First-principles data

According to PBEsol+U, H2MnPCO6 (space group C2/m) has a max. atomic spin moment m_s of 4.702 μ_B.
At the r²SCAN level, the Ti₂VSi₃ (010) surface (space group Amm2, No. 38) (film 3.7 angstroms in thickness) (remark: doubtful) shows an average DOS within approximately ±0.2 eV of the Fermi level of 0.523 states/eV per atom, a spin polarisation near the Fermi level of -20.60 % and a max. atomic spin moment m_s of 1.509 μ_B.
At the r²SCAN+rVV10 level, a neutral O vacancy defect (VO) (site 1 of 2) in CaBi₂O₆ (space group P4₂/mnm, No. 136) (36-atom supercell, referenced to the pure elements) (remark: doubtful: it includes the strain energy of another functional's geometry) shows a formation enthalpy of 1.5 eV.
At the HSE06 level, Ag₂AlGaCl₂Br₆ (space group P1, No. 1) (remark: doubtful: the cell may not be fully relaxed) shows a volumetric mass density of 3.413 g/cc, a unit-cell parameter a of 6.927 Å, a unit-cell parameter b of 7.043 Å and a c-axis length of 8.761 Å.
At the HSE06 level, the Rb₂NaRhCl₆ (101̄0) surface (space group P3̄m1, No. 164) (film 18.0 angstroms in thickness) shows a theoretical minimum direct band gap of 3.647 eV.
At the HSE06+D3 level, ZrMo₂O₈ (zirconium(IV) molybdate) (space group P3̄m1, No. 164) (remark: doubtful: two programs disagree under rVV10) shows a c-axis length of 6.079 Å.
At the r²SCAN+D3(BJ) level, a neutral Hg vacancy defect (VHg) (4-fold site) in Hg₂TeBr₃ (space group P2₁/c, No. 14) (24-atom supercell, referenced to the pure elements) shows a formation enthalpy of 1.8 eV.
At the PBEsol level, the YbFe₄Ge₂ (100) surface (space group P4₂/mnm, No. 136) (film 7.1 angstroms in thickness) shows a magnetization M of 0.8 Bohr magnetons per atom.
At the PET-OMAD-S (machine-learned potential) level, K₂TlCl₃ (space group Immm, No. 71) shows a modulus of rigidity (Hill average) of 8.91 GPa, an E_Hill of 23.19 GPa, a ν_VRH of 0.301, a longitudinal wave velocity of the polycrystalline aggregate of 2.994 km s⁻¹, a S-wave velocity of the polycrystalline material of 1.598 km s⁻¹ and an elastic-constant Debye temperature T_D of 169.5 K.
According to HISS+SOC, the orthorhombic-I hafnium(IV) oxide (010) surface (space group Pbca, No. 61) (film 10.0 angstroms in thickness) has an E_vac − E_CBM of 2.7 eV. As measured, HfO2 (phase not stated) has an electron affinity of 2.5 eV.
At the HSE06 level, a neutral Ga vacancy defect (VGa) in Ti₂Ru₃Ga (space group P4/mmm, No. 123) (24-atom supercell, referenced to the pure elements) (remark: doubtful: it includes the strain energy of another functional's geometry) shows a formation enthalpy of 4.4 eV.
At the r²SCAN level, FeCuSb₂Te₂ (space group Pmc2₁, No. 26) (remark: not the ground state) shows a K_0 of 49 GPa.
At the r²SCAN level, the (11-20) surface of Zr2SbP (space group P63/mmc) (9.5 Å film) shows a work function φ of 4.1 eV.
According to PBEsol+DMFT, Bi substituting for Pt (site 4 of 4) in VPt4S3Se7 (space group Cm) (25% Bi) has a largest paramagnetic-state d-shell local moment at long times of 1.805 μ_B and a max. instantaneous d moment of 2.345 μ_B.
At the r²SCAN level, a (100)-oriented film of RbO₂ (rubidium hyperoxide) (thickness ≈ 10 Å, Cs substituted for the outermost Rb) shows an average DOS within approximately ±0.2 eV of the Fermi level of 1.948 states/eV per atom.
According to TASK, the (010) surface of Cs2Al2P2S (space group C2/m) (7.9 Å film) has a theoretical minimum direct band gap of 3.076 eV.
According to r²SCAN, a neutral S antisite on the Bi site (SBi) in SrBiBS₄ (space group P1̄, No. 2) (28-atom supercell, referenced to the pure elements) has a formation enthalpy of 2.1 eV.
At the PET-MAD-S 1.6+D3(BJ) (machine-learned potential) level, the ordered CdS₀.₆Se₀.₄ (010) surface (space group Cm, No. 8) (film 4.2 angstroms in thickness) shows an E_surf of 0.5 J/m2.
At the r²SCAN+rVV10 level, the FeIr₂Rh (100) surface (space group I4/mmm, No. 139) (film 3.8 angstroms in thickness) shows a work function φ of 5.2 eV.
At the SCAN level, a neutral Au vacancy defect (VAu) in Mg₄Pt₂PdAu (space group R3̄m, No. 166) (32-atom supercell, referenced to the pure elements) (remark: doubtful: it includes the strain energy of another functional's geometry) shows a formation enthalpy of 1.1 eV.
According to PBEsol, the (100) surface of SrAgCu (space group I-4m2) (6.4 Å film) has a work function φ of 3.4 eV.
According to r²SCAN+D3(BJ), a neutral Br vacancy defect (VBr) in PH₄Br (phosphonium bromide) (space group P4/nmm, No. 129) (48-atom supercell) has a net spin magnetisation per cell of 1 μ_B and a max. atomic spin moment m_s of 0.011 μ_B.
At the HSE06 level, Ni substituting for Pd (NiPd) in Y₃PdAg₂ (space group P4/mmm, No. 123) (substitution level 1/4) (remark: doubtful: it includes the strain energy of another functional's geometry) shows a substitution energy E_sub of 1.4 eV.
At the r²SCAN+rVV10 level, C substituting for N (CN) in ThNAt (space group P4/nmm, No. 129) (substitution level 1/8) shows a net spin magnetisation per cell of 1 μ_B and a max. atomic spin moment m_s of 0.524 μ_B.